Relaxed structures from a DFT study of the Si vacancy on Mo/Si-terminated C11b MoSi2(103)

They can include metastable forms and reference structures, such as a clean host or a free molecule. Learned potentials proposed many of the starting structures, and made any amorphous part.

A slab (Mo25Si49), relaxed in r2SCAN with the first 30 atoms held:
74
Lattice="8.0044 -6.1925 0 8.0044 6.1925 0 0 0 23" pbc="T T F"
Si 8.004 -4.507 6.524
Mo 3.202 -2.452 6.512
Mo 6.404 -2.452 6.512
Mo 9.605 -2.452 6.512
Mo 12.807 -2.452 6.512
Si 1.601 -0.398 6.5
Si 4.803 -0.398 6.5
Si 8.004 -0.398 6.5
Si 11.206 -0.398 6.5
Si 14.408 -0.398 6.5
Si 3.202 1.686 6.524
Si 6.404 1.686 6.524
Si 9.605 1.686 6.524
Si 12.807 1.686 6.524
Mo 8.004 3.74 6.512
Mo 6.404 -4.935 8.533
Mo 9.605 -4.935 8.533
Si 4.803 -2.881 8.521
Si 8.004 -2.881 8.521
Si 11.206 -2.881 8.521
Si 3.202 -0.797 8.545
Si 6.404 -0.797 8.545
Si 9.605 -0.797 8.545
Si 12.807 -0.797 8.545
Mo 4.803 1.257 8.533
Mo 8.004 1.257 8.533
Mo 11.206 1.257 8.533
Si 6.404 3.312 8.521
Si 9.605 3.312 8.521
Si 8.004 5.395 8.545
Mo 1.601 -1.21 10.543
Mo 4.8 -1.216 10.544
Mo 8.003 -1.21 10.543
Mo 11.208 -1.21 10.543
Mo 14.41 -1.216 10.544
Si 8.013 -5.345 10.559
Si 6.409 -3.279 10.588
Si 9.605 -3.278 10.576
Si 3.194 0.847 10.559
Si 6.406 0.846 10.559
Si 9.605 0.834 10.562
Si 12.805 0.846 10.559
Si 4.798 2.913 10.588
Si 8.005 2.922 10.574
Si 11.206 2.922 10.574
Mo 7.975 -3.677 12.547
Mo 11.236 -3.676 12.546
Mo 4.795 -3.671 12.623
Si 9.605 -1.695 12.618
Si 3.17 -1.608 12.574
Si 6.395 -1.61 12.572
Si 12.815 -1.61 12.571
Si 4.808 0.435 12.595
Si 8.017 0.42 12.607
Si 11.193 0.42 12.607
Si 14.402 0.435 12.595
Si 1.602 0.506 12.63
Mo 6.412 2.522 12.624
Mo 9.605 2.508 12.579
Si 8.037 4.585 12.574
Si 7.931 -1.958 14.539
Si 11.281 -1.958 14.54
Si 4.774 -1.905 14.522
Mo 9.605 -0.061 14.519
Mo 0.046 -0.017 14.491
Mo 3.157 -0.018 14.492
Mo 6.407 0.023 14.508
Mo 12.804 0.023 14.508
Si 6.432 4.289 14.52
Si 6.465 -4.166 14.569
Si 4.741 2.026 14.568
Si 8.051 2.022 14.629
Si 11.16 2.022 14.629
Si 9.605 4.157 14.577

A slab (Mo25Si49), relaxed in r2SCAN with the first 30 atoms held:
74
Lattice="8.0044 -6.1925 0 8.0044 6.1925 0 0 0 23" pbc="T T F"
Si 8.004 -4.507 6.524
Mo 3.202 -2.452 6.512
Mo 6.404 -2.452 6.512
Mo 9.605 -2.452 6.512
Mo 12.807 -2.452 6.512
Si 1.601 -0.398 6.5
Si 4.803 -0.398 6.5
Si 8.004 -0.398 6.5
Si 11.206 -0.398 6.5
Si 14.408 -0.398 6.5
Si 3.202 1.686 6.524
Si 6.404 1.686 6.524
Si 9.605 1.686 6.524
Si 12.807 1.686 6.524
Mo 8.004 3.74 6.512
Mo 6.404 -4.935 8.533
Mo 9.605 -4.935 8.533
Si 4.803 -2.881 8.521
Si 8.004 -2.881 8.521
Si 11.206 -2.881 8.521
Si 3.202 -0.797 8.545
Si 6.404 -0.797 8.545
Si 9.605 -0.797 8.545
Si 12.807 -0.797 8.545
Mo 4.803 1.257 8.533
Mo 8.004 1.257 8.533
Mo 11.206 1.257 8.533
Si 6.404 3.312 8.521
Si 9.605 3.312 8.521
Si 8.004 5.395 8.545
Mo 1.602 -1.211 10.546
Mo 4.801 -1.212 10.546
Mo 8.01 -1.216 10.545
Mo 11.206 -1.212 10.539
Mo 14.402 -1.216 10.545
Si 7.998 -5.35 10.559
Si 6.399 -3.264 10.562
Si 9.606 -3.277 10.589
Si 6.41 0.842 10.559
Si 9.609 0.841 10.561
Si 12.804 0.841 10.561
Si 3.202 0.859 10.576
Si 4.803 2.915 10.59
Si 8.009 2.929 10.562
Si 11.206 2.929 10.566
Mo 4.791 -3.665 12.587
Mo 7.973 -3.696 12.555
Mo 11.206 -3.711 12.592
Si 3.201 -1.586 12.572
Si 6.426 -1.64 12.603
Si 9.653 -1.64 12.607
Si 12.759 -1.639 12.607
Si 1.569 0.439 12.609
Si 4.835 0.439 12.609
Si 8.014 0.411 12.602
Si 11.207 0.418 12.603
Si 14.399 0.411 12.602
Mo 6.435 2.497 12.555
Mo 9.617 2.527 12.586
Si 7.983 4.552 12.603
Si 4.779 -1.939 14.544
Mo 6.419 -0.024 14.53
Mo 9.645 0.019 14.481
Mo 12.769 0.021 14.481
Mo 3.202 0.085 14.492
Si 9.63 4.252 14.547
Mo 7.99 6.168 14.53
Si 6.362 -4.213 14.601
Si 9.454 -4.122 14.638
Si 8.117 -2.018 14.599
Si 8.049 1.979 14.601
Si 4.954 2.071 14.638
Si 11.205 2.123 14.594
Si 6.289 4.176 14.599

A slab (Mo25Si49), relaxed in r2SCAN with the first 30 atoms held:
74
Lattice="8.0044 -6.1925 0 8.0044 6.1925 0 0 0 23" pbc="T T F"
Si 8.004 -4.507 6.524
Mo 3.202 -2.452 6.512
Mo 6.404 -2.452 6.512
Mo 9.605 -2.452 6.512
Mo 12.807 -2.452 6.512
Si 1.601 -0.398 6.5
Si 4.803 -0.398 6.5
Si 8.004 -0.398 6.5
Si 11.206 -0.398 6.5
Si 14.408 -0.398 6.5
Si 3.202 1.686 6.524
Si 6.404 1.686 6.524
Si 9.605 1.686 6.524
Si 12.807 1.686 6.524
Mo 8.004 3.74 6.512
Mo 6.404 -4.935 8.533
Mo 9.605 -4.935 8.533
Si 4.803 -2.881 8.521
Si 8.004 -2.881 8.521
Si 11.206 -2.881 8.521
Si 3.202 -0.797 8.545
Si 6.404 -0.797 8.545
Si 9.605 -0.797 8.545
Si 12.807 -0.797 8.545
Mo 4.803 1.257 8.533
Mo 8.004 1.257 8.533
Mo 11.206 1.257 8.533
Si 6.404 3.312 8.521
Si 9.605 3.312 8.521
Si 8.004 5.395 8.545
Mo 1.601 -1.209 10.541
Mo 4.789 -1.217 10.545
Mo 8.004 -1.207 10.547
Mo 11.207 -1.207 10.547
Mo 14.421 -1.217 10.545
Si 8.029 -5.349 10.569
Si 6.415 -3.273 10.573
Si 9.605 -3.269 10.569
Si 3.177 0.843 10.569
Si 6.405 0.847 10.553
Si 9.605 0.845 10.585
Si 12.806 0.847 10.553
Si 4.791 2.919 10.573
Si 8.018 2.916 10.591
Si 11.193 2.916 10.591
Mo 7.974 -3.655 12.534
Mo 11.236 -3.655 12.534
Mo 4.814 -3.693 12.571
Si 9.605 -1.674 12.621
Si 3.133 -1.619 12.607
Si 6.342 -1.626 12.589
Si 12.869 -1.626 12.589
Si 7.978 0.417 12.621
Si 11.233 0.417 12.621
Si 4.816 0.457 12.554
Si 14.395 0.457 12.554
Mo 6.392 2.499 12.571
Mo 9.605 2.457 12.591
Si 8.073 4.573 12.607
Si 1.601 0.479 12.699
Mo 7.97 -6.162 14.529
Si 7.924 -1.91 14.509
Si 11.287 -1.91 14.508
Mo 3.237 0.032 14.529
Mo 6.332 0.003 14.517
Mo 9.605 0.032 14.524
Mo 12.878 0.003 14.517
Si 6.484 -4.098 14.557
Si 4.595 -2.068 14.627
Si 4.722 2.095 14.557
Si 6.611 4.124 14.627
Si 7.856 2.009 14.662
Si 11.354 2.009 14.662
Si 1.601 -0.027 16.254

A slab (Mo25Si49), relaxed in r2SCAN with the first 30 atoms held:
74
Lattice="8.0044 -6.1925 0 8.0044 6.1925 0 0 0 23" pbc="T T F"
Si 8.004 -4.507 6.524
Mo 3.202 -2.452 6.512
Mo 6.404 -2.452 6.512
Mo 9.605 -2.452 6.512
Mo 12.807 -2.452 6.512
Si 1.601 -0.398 6.5
Si 4.803 -0.398 6.5
Si 8.004 -0.398 6.5
Si 11.206 -0.398 6.5
Si 14.408 -0.398 6.5
Si 3.202 1.686 6.524
Si 6.404 1.686 6.524
Si 9.605 1.686 6.524
Si 12.807 1.686 6.524
Mo 8.004 3.74 6.512
Mo 6.404 -4.935 8.533
Mo 9.605 -4.935 8.533
Si 4.803 -2.881 8.521
Si 8.004 -2.881 8.521
Si 11.206 -2.881 8.521
Si 3.202 -0.797 8.545
Si 6.404 -0.797 8.545
Si 9.605 -0.797 8.545
Si 12.807 -0.797 8.545
Mo 4.803 1.257 8.533
Mo 8.004 1.257 8.533
Mo 11.206 1.257 8.533
Si 6.404 3.312 8.521
Si 9.605 3.312 8.521
Si 8.004 5.395 8.545
Mo 1.6 -1.211 10.546
Mo 4.808 -1.216 10.545
Mo 8.005 -1.212 10.539
Mo 11.201 -1.216 10.545
Mo 14.409 -1.211 10.546
Si 8.004 -5.334 10.576
Si 6.404 -3.277 10.589
Si 9.605 -3.277 10.589
Si 3.208 0.843 10.559
Si 6.407 0.841 10.561
Si 9.602 0.841 10.561
Si 12.801 0.842 10.559
Si 4.807 2.929 10.562
Si 8.004 2.929 10.566
Si 11.202 2.929 10.562
Mo 8.004 -3.712 12.591
Si 3.224 -1.64 12.603
Si 6.452 -1.64 12.608
Si 9.557 -1.64 12.608
Si 12.785 -1.641 12.603
Si 1.633 0.439 12.609
Si 4.812 0.411 12.602
Si 8.004 0.418 12.604
Si 11.197 0.411 12.602
Si 14.376 0.439 12.609
Mo 3.233 2.497 12.555
Mo 6.415 2.527 12.586
Mo 9.594 2.527 12.586
Mo 12.776 2.497 12.555
Si 8.004 4.606 12.571
Mo 8.004 -6.106 14.491
Mo 3.216 -0.025 14.53
Mo 6.441 0.021 14.481
Mo 9.567 0.021 14.481
Mo 12.793 -0.025 14.53
Si 6.429 4.253 14.545
Si 9.579 4.253 14.545
Si 6.252 -4.122 14.638
Si 9.757 -4.122 14.638
Si 4.915 -2.017 14.599
Si 11.092 -2.017 14.6
Si 4.845 1.979 14.6
Si 11.163 1.978 14.6
Si 8.004 2.123 14.594
